{"compound": "langasite-type Sr3Fe3Si2NbO14", "system": "gallium replacing silicon (Ga_Si), 1 of 6 replaced", "method": "r²SCAN", "remark": "not the ground state", "unit-cell parameter a [Å]": 8.314, "lattice constant c [Å]": 5.150, "average of the 4 shortest interatomic distances from the doping site [Å]": 1.843, "change in cell volume per atom [%]": 0.101}
{"compound": "Ni4Si", "space_group": "I4/m", "method": "r²SCAN", "unit-cell parameter a [Å]": 5.424, "lattice constant c [Å]": 3.543}
{"compound": "Ba2ZnSi2O7", "space_group": "C2/c", "system": "hydrogen replacing oxygen (H_O) (site 4 of 4), 1 of 14 replaced", "method": "HSE06", "unit-cell parameter a [Å]": 8.591, "lattice parameter b [Å]": 10.79, "lattice constant c [Å]": 8.395, "d_avg (doped site to nearest atom) [Å]": 1.505, "change in cell volume per atom [%]": 2.455}
{"compound": "Ga8PAs7", "space_group": "I-42m", "method": "r²SCAN", "unit-cell parameter a [Å]": 5.644, "lattice constant c [Å]": 22.52}